Al7As5Sb2 (R3m, no. 160) | PET-OMat-S (machine-learned potential) | lowest optical phonon at the zone centre (negative if imaginary): 35.31 cm⁻¹
Pb2Sn2HgS5 (Cm, no. 8), -0.75% biaxial strain in the (010) plane | MACE-MPA-0 (machine-learned potential) | lowest optical phonon at the zone centre (negative if imaginary): 22.00 cm⁻¹
K4Be4AsP3 (Imm2) | PET-MAD-S 1.6 (machine-learned potential) | lowest optical phonon at the zone centre (negative if imaginary): 83.10 cm⁻¹
ordered PbS0.4Se0.4Te0.2 (R3m, no. 160), +2% uniaxial strain along [0001] | MACE-MPA-0 (machine-learned potential) | lowest optical phonon at the zone centre (negative if imaginary): 11.58 cm⁻¹
SrRhGeSi2 (I4mm, no. 107) | PET-OMat-S (machine-learned potential) | lowest optical phonon at the zone centre (negative if imaginary): 114.3 cm⁻¹
SrNbNO2 (I4cm, no. 108), +0.5% uniaxial strain along [110] | r2SCAN meta-GGA | lowest optical phonon at the zone centre (negative if imaginary): 70.43 cm⁻¹
indium phosphide (P42/mnm, no. 136) | r2SCAN meta-GGA | lowest optical phonon at the zone centre (negative if imaginary): 20.35 cm⁻¹ | mean lattice thermal conductivity at 300 K: 26.77 W/(m K) | lattice thermal conductivity across the c axis at 300 K: 23.80 W/(m K) | lattice thermal conductivity along the c axis at 300 K: 32.71 W/(m K) | mean lattice thermal conductivity at 300 K with a single isotope of each element: 26.88 W/(m K); vs measured: InP (phase not stated): thermal conductivity 0.68 W/(cm K) (polycrystal, 298 K, n-type, n = 6.3e16 cm-3 at 77 K); InP (zincblende, F-43m): thermal conductivity 70 W/(m K) (298 K)
ordered InGa0.5Al0.5Sb0.5As2.5 (Cm, no. 8), +4.5% uniaxial strain along [001] | SevenNet-0 (machine-learned potential) | lowest optical phonon at the zone centre (negative if imaginary): 32.65 cm⁻¹
CaNi2Sn2O7 (I4/mmm, no. 139) | DFT (PBEsol) (remark: not the ground state) | lowest optical phonon at the zone centre (negative if imaginary): -131.1 cm⁻¹
ordered SrTa0.5Nb0.5F7 (Pm, no. 6), -0.75% biaxial strain in the (001) plane | r2SCAN meta-GGA | lowest optical phonon at the zone centre (negative if imaginary): 41.14 cm⁻¹ | mean electronic relative permittivity: 2.445 | long-wavelength refractive index (mean over directions): 1.564
Pt5Au (P4/mmm, no. 123), -1.2% biaxial strain in the (001) plane | HSE06 hybrid DFT | lowest optical phonon at the zone centre (negative if imaginary): 37.15 cm⁻¹
SrEuAu2P2 (Imm2, no. 44) | PET-OMat-S (machine-learned potential) | lowest optical phonon at the zone centre (negative if imaginary): 51.83 cm⁻¹
Sr2CdSb2 (Cmc21, no. 36), +1% uniaxial strain along [001], other dimensions held | DFT (PBEsol) | lowest optical phonon at the zone centre (negative if imaginary): 50.68 cm⁻¹
In3Ga2Al2As7 (I-4m2, no. 119) | DFT (PBEsol) | lowest optical phonon at the zone centre (negative if imaginary): 38.23 cm⁻¹
In3AlBi4 (P-4m2) | r2SCAN meta-GGA | lowest optical phonon at the zone centre (negative if imaginary): 23.88 cm⁻¹ | mean lattice thermal conductivity at 300 K: 5.945 W/(m K) | lattice thermal conductivity across the c axis at 300 K: 6.257 W/(m K) | lattice thermal conductivity along the c axis at 300 K: 5.322 W/(m K) | mean lattice thermal conductivity at 300 K with a single isotope of each element: 5.948 W/(m K)
In2Al5As5Sb2 (R3m) | r2SCAN meta-GGA | lowest optical phonon at the zone centre (negative if imaginary): 29.98 cm⁻¹ | mean lattice thermal conductivity at 300 K: 18.04 W/(m K) | lattice thermal conductivity across the c axis at 300 K: 21.33 W/(m K) | lattice thermal conductivity along the c axis at 300 K: 11.46 W/(m K) | mean lattice thermal conductivity at 300 K with a single isotope of each element: 18.14 W/(m K)
NaRuO3 (R-3c, no. 167) | r2SCAN meta-GGA | lowest optical phonon at the zone centre (negative if imaginary): 93.09 cm⁻¹
Au3SF2 (Immm, no. 71), +2.4% uniaxial strain along [100], other dimensions held | r2SCAN+D3(BJ) | lowest optical phonon at the zone centre (negative if imaginary): -102.2 cm⁻¹
SrYAu2Ga2 (P-3m1, no. 164) | r2SCAN meta-GGA | lowest optical phonon at the zone centre (negative if imaginary): 66.47 cm⁻¹
GeSiC (Imm2), +3% uniaxial strain along [100], other dimensions held | PET-OMAD-S (machine-learned potential) | lowest optical phonon at the zone centre (negative if imaginary): 130.9 cm⁻¹
calcium magnesium silicide (P4/nmm, no. 129) | DFT-LDA | lowest optical phonon at the zone centre (negative if imaginary): 141.8 cm⁻¹
ordered Hf0.5Ti0.5Au (P4mm, no. 99) | r2SCAN meta-GGA | lowest optical phonon at the zone centre (negative if imaginary): 96.21 cm⁻¹
ordered In0.25Ga0.75Se0.875S0.125 (P3m1, no. 156), -0.5% biaxial strain in the (0001) plane | HSE06+D3(BJ) | lowest optical phonon at the zone centre (negative if imaginary): 13.91 cm⁻¹
BiSbAlS4Br (Cm), -2.4% biaxial strain in the (001) plane, other dimensions held | MACE-MPA-0+D3(BJ) (machine-learned potential) | lowest optical phonon at the zone centre (negative if imaginary): 54.21 cm⁻¹
Zn4SSe3 (Cm) | MACE-MPA-0 (machine-learned potential) | lowest optical phonon at the zone centre (negative if imaginary): 58.18 cm⁻¹
LiCd2GaS4 (I-42m, no. 121), +3% biaxial strain in the (001) plane | HSE03 | lowest optical phonon at the zone centre (negative if imaginary): 67.98 cm⁻¹
CaScCo2Pb2 (P-3m1) | DFT (PBEsol) | lowest optical phonon at the zone centre (negative if imaginary): 79.51 cm⁻¹
boron nitride (Fmm2, no. 42) | rev-vdW-DF2 | lowest optical phonon at the zone centre (negative if imaginary): 744.5 cm⁻¹
Pt7Al (Fm-3m) | PET-MAD-S 1.6 (machine-learned potential) | lowest optical phonon at the zone centre (negative if imaginary): 34.76 cm⁻¹
Ba2AgCuSb2 (P-6m2, no. 187), on the lattice of Ba2AgCuAs2 | HSE06 hybrid DFT | lowest optical phonon at the zone centre (negative if imaginary): 52.27 cm⁻¹
MgCu2SiTe3Se (Cm, no. 8) | HISS+SOC | lowest optical phonon at the zone centre (negative if imaginary): 55.65 cm⁻¹
HfSn2S5Se (Cm, no. 8), -3% uniaxial strain along [001] | r2SCAN+D3(BJ) | lowest optical phonon at the zone centre (negative if imaginary): 38.51 cm⁻¹